Calculated properties

| Compound | Symmetry | Theory | Remark | Result |
|---|---|---|---|---|
| AlIn₃O₆ | R3, No. 146 | GGA-PBEsol | - | mean electron mass 0.18 m_e |
| Ga₆MgMn₆ | P6/mmm, No. 191 | LDA | doubtful: it includes the strain energy of another functional's geometry | energy of formation -0.04 eV/atom |